Simulation summary

Ta at the Σ3 (111)[1-10] symmetric tilt grain boundary in bcc Mo, substituting for Mo, 5.82 solute atoms per nm² / PBEsol + Landauer transport (remark: the same calculation in r2SCAN missed its lab check on pure metals' clean boundaries; the solute hardly binds there; the solute's site lies off the boundary plane; the functionals differ widely on the added resistance; may not be converged) / excess specific resistance relative to the clean boundary 0.035 fΩ m² / specific resistance (resistance × area) 0.808 fΩ m² / average reflection probability R 50.2 % / Landauer conductance divided by cross-sectional area 0.6219 ×10¹⁵ S/m²
Ti impurity in the coherent twin boundary (Σ3 [1-10](111) symmetric tilt) of FCC Ir, substitutional solute on the Ir site, 5.21 atoms nm⁻² / LAK + Landauer transport (remark: the same calculation in r2SCAN missed its lab check on pure metals' clean boundaries; may not be converged) / excess specific resistance relative to the clean boundary 0.281 fΩ m² / specific resistance (resistance × area) 0.381 fΩ m² / average reflection probability R 41.4 % / Landauer conductance divided by cross-sectional area 1.087 ×10¹⁵ S/m²